Computed values

Q: What does r2SCAN+rVV10 with HSE06 band edges give for Im-3m Ta(100) on Pmn21 Ag3PS4(110) (remark: this method failed a lab check: a barrier's change between two metals on one substrate)?
A: The n-SBH is 1.24 eV and the p-SBH is 1.06 eV.

Q: What does r2SCAN+rVV10 with HSE06 band edges give for a TaB2(10-11) contact to Ba2ZnO3(001) (remark: this method failed a lab check: a barrier's change between two metals on one substrate)?
A: The n-SBH is 1.67 eV and the p-SBH is 2.80 eV.

Task: estimate the r2SCAN+rVV10 with HSE06 band edges result for a MnAl(201) contact to MgMoN2(0001), coincidence cell 3 (remark: this method failed a lab check: a barrier's change between two metals on one substrate).
Answer: n-SBH 1.23 eV and p-SBH 0.0494 eV

Task: estimate the r2SCAN+rVV10 with HSE06 band edges result for a Ru(0001) coating on wurtzite-structured BeO(10−10).
Answer: n-SBH 5.46 eV

Q: What does r2SCAN+rVV10 with HSE06 band edges give for an Ag(001) coating on HfO2(111) (baddeleyite type)?
A: The n-SBH is 1.63 eV.

Q: What does r2SCAN+rVV10 with HSE06 band edges give for Fm-3m Au(110) on Ia-3 Mg3P2(110) (remark: this method failed a lab check: a barrier's change between two metals on one substrate)?
A: The n-SBH is 0.791 eV and the p-SBH is 1.44 eV.

Task: estimate the r2SCAN+rVV10 with HSE06 band edges result for a Mo(110) coating on rock salt-structured BaO(110).
Answer: n-SBH 0.127 eV

Q: What does r2SCAN+rVV10 with HSE06 band edges give for a TaMoN(001) contact to FeSi(100) (remark: this method failed a lab check: a barrier's change between two metals on one substrate)?
A: The n-SBH is 0.802 eV and the p-SBH is 0.653 eV.